* ZnSiBi2 (1 1 0) (No. 122): r²SCAN+rVV10 E_vac − EF 4.3 eV
* Ti6SnBi (No. 200): GGA-PBEsol cell volume per atom 18 Å³/atom
* Zn4BeS5 (No. 119): r²SCAN+rVV10 theoretical VBM–CBM gap 3.1 eV
* ZrSbSe (Immm): r²SCAN+rVV10 elastic shear modulus 53 GPa, Young's modulus 132 GPa
* ordered ZnSe0.5S0.5 (01-18) (No. 160): r2SCAN meta-GGA surface energy 0.5 J/m²
* Cu2SiSe3 (0 1 0) (No. 9): r2SCAN meta-GGA surface energy 0.4 J/m²
* TaV5C4 (0 0 1) (No. 12): r2SCAN meta-GGA surface energy 2.8 J/m²
* ZrSiO4 (I41/amd): r2SCAN meta-GGA theoretical VBM–CBM gap 5.2 eV [measured: band gap 6.5 eV (body-centred tetragonal, approximate)]
* BiAlS3 (No. 11): HSE06 hybrid DFT theoretical min. direct gap 1.96 eV, theoretical electronic band gap Eg with SOC included 1.36 eV
* double perovskite Sr2CaTeO6: diffusion Monte Carlo on cohesion (with LDA's fixed nodes, against r²SCAN) DMC correction to the cohesive energy -0.20 eV/atom
* Zn3MnS4 (No. 121): r2SCAN meta-GGA formation enthalpy -1.0 eV/atom
* PuNi3-type YNi3 (10-11): r2SCAN meta-GGA E_vac − EF 3.1 eV